Task: estimate the r²SCAN result for the bcc Mo(110) / Hf-terminated CuAl2-type Hf2Si(110) junction (listed from the bottom up, matched at 10:3 surface cells, strained by up to 1%, close-packed rows parallel) (remark: an idealized interface; a lower structure may exist).
Answer: interfacial layer separation between the bottom Mo and the top Hf2Si 0.79 Å, shortest cross-interface Mo-Si distance, bottom Mo to top Hf2Si 2.50 Å and shortest cross-interface Mo-Hf distance, bottom Mo to top Hf2Si 2.93 Å

Task: estimate the r²SCAN result for the hcp Ru(0001) / 4 atomic planes of rock-salt TiN(001) / hcp Ru(0001) junction (listed from the bottom up, matched at 16:11:16 surface cells, strained by up to 2.1%, each crystal's close-packed rows turned from the last one's by 4° then 4°) (remark: an idealized interface).
Answer: spacing between the last plane of the lower Ru and the terminal TiN plane 2.25 Å, smallest ruthenium-nitrogen distance between the lower Ru and the TiN 2.17 Å and smallest ruthenium-titanium distance between the lower Ru and the TiN 2.43 Å

Task: estimate the r²SCAN result for the hcp Ru(0001) / 4 atomic planes of Mo2N (fcc metal with ordered N in half of its octahedral holes)(001) / hcp Ru(0001) junction (stacking sequence from the bottom, 17:6:17 surface-cell match, coherency strain at most 2.3%, relative azimuthal rotation of close-packed rows between neighbours 4° then 4°) (remark: an idealized interface).
Answer: interplanar separation across the Mo2N/upper Ru interface 2.30 Å, shortest N–Ru interatomic distance at the upper Ru/Mo2N interface 2.15 Å and shortest Mo–Ru interatomic distance at the upper Ru/Mo2N interface 2.45 Å

Task: estimate the r²SCAN result for the C54 TiSi2(001) / 4 atomic planes of rock-salt TiN(001) / C54 TiSi2(001) junction (bottom → top, 5:12:5 in-plane cells, strain ε_max = 3.9%, twist between close-packed rows θ_12 = 15° and θ_23 = 15°, a < b < c) (remark: an idealized interface).
Answer: layer spacing where TiN meets the upper TiSi2 slab 2.48 Å, shortest interfacial N-Si distance, TiN to top TiSi2 2.88 Å, shortest interfacial N-Ti distance, TiN to top TiSi2 2.11 Å, shortest interfacial Ti-Si distance, TiN to top TiSi2 2.60 Å and shortest Ti-Ti distance (between the TiN and the upper TiSi2) 2.73 Å

Task: estimate the r²SCAN result for the bcc Mo(110) / bcc W(110) junction (listed from the bottom up, strained by up to 0.3%, each crystal's close-packed rows turned from the last one's by 32°) (remark: an idealized interface).
Answer: plane-to-plane distance from the top layer of the lower molybdenum to the bottom layer of the upper tungsten 2.23 Å and minimum Mo-W distance between the bottom Mo layer and the top W layer 2.67 Å

Task: estimate the r²SCAN result for the fcc Rh(111) / 15 atomic planes of Ta-terminated rock-salt TaN(111) / fcc Rh(111) junction (listed from the bottom up, matched at 4:3:4 surface cells, strained by up to 0.1%, each crystal's close-packed rows turned from the last one's by 30° then 30°, the two leads twinned) (remark: an idealized interface; a lower structure may exist).
Answer: interplanar separation across the TaN/upper Rh interface 2.17 Å, shortest N–Rh interatomic distance at the upper Rh/TaN interface 3.53 Å and shortest Ta–Rh interatomic distance at the upper Rh/TaN interface 2.41 Å

Task: estimate the r²SCAN+rVV10 result for the hcp Ru(0001) / one sheet of graphene / hcp Ru(0001) junction (layers from the bottom up, 13:16:13 surface unit cells, at most 0.5% strain, close-packed rows turned 14° then 14° layer by layer, zigzag rows for the sheet) (remark: an idealized interface; a layer is distorted or partly rebuilt).
Answer: interlayer spacing (between the lower Ru and the graphene) 2.55 Å and shortest Ru-C distance (between the lower Ru and the graphene) 2.20 Å

Task: estimate the r²SCAN result for the junction formed by inserting 7 atomic layers of hexagonal close-packed titanium (0001) between two (110) faces of body-centered cubic molybdenum (layers bottom-up, 15:14:15 surface cells, max. strain 0.9%, close-packed directions parallel) (remark: an idealized interface).
Answer: out-of-plane separation Δz between adjacent Ti and lower Mo layers 2.27 Å and Mo–Ti distance of closest approach between the Ti interlayer and the Mo beneath it 2.65 Å

Task: estimate the r²SCAN result for the fcc Al(111) / C54 TiSi2(001) junction (listed from the bottom up, matched at 3:1 surface cells, strained by up to 1.5%, close-packed rows parallel, with a the shortest axis and c the longest) (remark: an idealized interface).
Answer: interfacial layer separation between the bottom Al and the top TiSi2 2.19 Å, shortest cross-interface Al-Si distance, bottom Al to top TiSi2 2.67 Å and shortest cross-interface Al-Ti distance, bottom Al to top TiSi2 2.75 Å

Task: estimate the r²SCAN result for the FCC Cu (111)/BCC Mo (110) (7 atomic layers)/FCC Cu (111) stack (bottom-to-top order, 10:8:10 commensurate interface supercell (surface cells per layer), max. strain 1.1%, layer-to-layer twist of close-packed rows 6°, then 6°, top and bottom electrodes aligned) (remark: an idealized interface).
Answer: out-of-plane separation Δz between adjacent Mo and lower Cu layers 2.26 Å and Cu–Mo distance of closest approach between the Mo interlayer and the Cu beneath it 2.63 Å

Task: estimate the r²SCAN result for the fcc Ir(111) / 7 atomic planes of Ta-terminated rock-salt TaN(111) / fcc Ir(111) junction (listed from the bottom up, matched at 4:3:4 surface cells, strained by up to 0.7%, each crystal's close-packed rows turned from the last one's by 30° then 30°, the two leads twinned) (remark: an idealized interface).
Answer: spacing between the last plane of the lower Ir and the terminal TaN plane 2.22 Å, smallest iridium-nitrogen distance between the lower Ir and the TaN 3.58 Å and smallest iridium-tantalum distance between the lower Ir and the TaN 2.47 Å

Task: estimate the r²SCAN result for the fcc rhodium (111) junction with a 7-atomic-plane N-terminated rock-salt TiN(111) liner (layers given from bottom to top, coincidence supercell of 9:7:9 surface cells, strain ≤ 1.2%, close-packed directions rotated by 19° then 19° from one crystal to the next, leads in twin orientation) (remark: an idealized interface).
Answer: interplanar separation across the TiN/upper Rh interface 1.88 Å, shortest N–Rh interatomic distance at the upper Rh/TiN interface 1.98 Å and shortest Ti–Rh interatomic distance at the upper Rh/TiN interface 2.92 Å

Q: What does r²SCAN give for the MnP-type NiSi(010) / 7 atomic planes of N-terminated rock-salt TiN(111) / bcc W(110) junction (listed from the bottom up, matched at 4:15:16 surface cells, strained by up to 4.1%, close-packed rows parallel) (remark: an idealized interface; a lower structure may exist)?
A: The d_interlayer (bottom NiSi/TiN) is 1.71 Å, the shortest Si-N contact at the bottom TiN-on-NiSi interface is 1.73 Å, the shortest Si-Ti contact at the bottom TiN-on-NiSi interface is 2.97 Å, the shortest Ni-N contact at the bottom TiN-on-NiSi interface is 1.83 Å and the shortest Ni-Ti contact at the bottom TiN-on-NiSi interface is 2.62 Å.

Task: estimate the r²SCAN result for the fcc Cu(111) / 4 atomic planes of CsCl-type NiAl(110) / fcc Cu(111) junction (bottom-to-top order, 16:8:16 commensurate interface supercell (surface cells per layer), max. strain 3.3%, layer-to-layer twist of close-packed rows 10°, then 10°, top and bottom electrodes aligned) (remark: an idealized interface).
Answer: spacing between the last plane of the lower Cu and the terminal NiAl plane 2.17 Å, smallest copper-aluminum distance between the lower Cu and the NiAl 2.37 Å and smallest copper-nickel distance between the lower Cu and the NiAl 2.37 Å

Q: What does r²SCAN give for the bcc Mo(110) / Al3-terminated C15 Al2La(111) junction (stacking listed from the bottom, 12:3 coincidence supercell, up to 2.7% strain, close-packed rows aligned) (remark: an idealized interface)?
A: The interfacial layer separation between the bottom Mo and the top Al2La is 2.13 Å, the shortest cross-interface Mo-Al distance, bottom Mo to top Al2La is 2.59 Å and the shortest cross-interface Mo-La distance, bottom Mo to top Al2La is 3.73 Å.

Task: estimate the r²SCAN result for the fcc Rh(111) / 4 atomic planes of hcp Re(0001) / fcc Rh(111) junction (listed from the bottom up, strained by up to 1.7%, close-packed rows parallel, the two leads aligned) (remark: an idealized interface; a lower structure may exist).
Answer: out-of-plane separation Δz between adjacent Re and lower Rh layers 2.14 Å and Rh–Re distance of closest approach between the Re interlayer and the Rh beneath it 2.65 Å